* Ge₃Se₅Sn₃Te (P3m1): MACE-MPA-0 (machine-learned potential) G_VRH 11.00 GPa, isotropic Young's modulus in the Voigt–Reuss–Hill (VRH) scheme 28.98 GPa, elastic stiffness c11 64.71 GPa, elastic stiffness c12 21.20 GPa, elastic stiffness c13 20.99 GPa, elastic stiffness c33 22.18 GPa
* C₃HfSiTa₃ (R3m): MACE-MPA-0 (machine-learned potential) G_VRH 91.30 GPa, isotropic Young's modulus in the Voigt–Reuss–Hill (VRH) scheme 241.1 GPa, elastic stiffness c11 420.4 GPa, elastic stiffness c12 152.8 GPa, elastic stiffness c13 154.6 GPa, elastic stiffness c33 285.0 GPa
* Ti₂In₃ intermetallic (Fdd2): PET-OMat-S (machine-learned potential) G_VRH 29.90 GPa, isotropic Young's modulus in the Voigt–Reuss–Hill (VRH) scheme 79.52 GPa, Poisson's ratio from the Hill-averaged bulk and shear moduli 0.330, vL (polycrystal) 4.064 km s⁻¹, aggregate shear-wave velocity VS 2.049 km s⁻¹, Debye temperature ΘD from the average sound velocity 249.8 K
* Mg2SiSe4 (Fd-3m): LDA G_VRH 30.25 GPa, isotropic Young's modulus in the Voigt–Reuss–Hill (VRH) scheme 78.88 GPa, elastic stiffness c11 96.88 GPa, elastic stiffness c12 52.10 GPa, elastic stiffness c44 37.00 GPa, Poisson's ratio from the Hill-averaged bulk and shear moduli 0.304
* ScZr₃Co₈ intermetallic (R3m): MACE-MPA-0 (machine-learned potential) G_VRH 45.68 GPa, isotropic Young's modulus in the Voigt–Reuss–Hill (VRH) scheme 125.1 GPa, elastic stiffness c11 225.1 GPa, elastic stiffness c12 129.9 GPa, elastic stiffness c13 123.3 GPa, elastic stiffness c33 231.5 GPa
* Li₃SSbSe₃ (R3m): SevenNet-0 (machine-learned potential) G_VRH 4.25 GPa, isotropic Young's modulus in the Voigt–Reuss–Hill (VRH) scheme 10.45 GPa, elastic stiffness c11 13.08 GPa, elastic stiffness c12 3.91 GPa, elastic stiffness c13 4.07 GPa, elastic stiffness c33 8.44 GPa
* hafnium titanium iridium oxide Hf₂TiIrO₈ (C2/m): MACE-MPA-0 (machine-learned potential) G_VRH 84.72 GPa, isotropic Young's modulus in the Voigt–Reuss–Hill (VRH) scheme 224.8 GPa, Poisson's ratio from the Hill-averaged bulk and shear moduli 0.327, vL (polycrystal) 6.258 km s⁻¹, aggregate shear-wave velocity VS 3.174 km s⁻¹, Debye temperature ΘD from the average sound velocity 463.5 K
* GeN₄SiZr (Imma): MACE-MPA-0 (machine-learned potential) G_VRH 100.8 GPa, isotropic Young's modulus in the Voigt–Reuss–Hill (VRH) scheme 260.5 GPa, Poisson's ratio from the Hill-averaged bulk and shear moduli 0.292, vL (polycrystal) 8.016 km s⁻¹, aggregate shear-wave velocity VS 4.344 km s⁻¹, Debye temperature ΘD from the average sound velocity 648.7 K
* Y4HfRh5 (P4/mmm): PET-OMat-S (machine-learned potential) G_VRH 38.35 GPa, isotropic Young's modulus in the Voigt–Reuss–Hill (VRH) scheme 103.7 GPa, elastic stiffness c11 172.3 GPa, elastic stiffness c12 87.38 GPa, elastic stiffness c13 94.48 GPa, elastic stiffness c33 159.0 GPa
* ordered CuCl₀.₅I₀.₂₅Br₀.₂₅ (I4̄): PET-OMAD-S+D3(BJ) (machine-learned potential) G_VRH 11.84 GPa, isotropic Young's modulus in the Voigt–Reuss–Hill (VRH) scheme 33.43 GPa, elastic stiffness c11 70.97 GPa, elastic stiffness c12 57.65 GPa, elastic stiffness c13 60.17 GPa, elastic stiffness c33 72.81 GPa
* Al₆AsN₅ (P31m): r²SCAN G_VRH 104.5 GPa, isotropic Young's modulus in the Voigt–Reuss–Hill (VRH) scheme 261.2 GPa, elastic stiffness c11 322.2 GPa, elastic stiffness c12 115.6 GPa, elastic stiffness c13 86.86 GPa
* RbMg4Bi3 (P4/mmm): PET-OMAD-S+D3(BJ) (machine-learned potential) G_VRH 15.41 GPa, isotropic Young's modulus in the Voigt–Reuss–Hill (VRH) scheme 39.10 GPa, elastic stiffness c11 59.06 GPa, elastic stiffness c12 13.90 GPa, elastic stiffness c13 15.47 GPa, elastic stiffness c33 46.69 GPa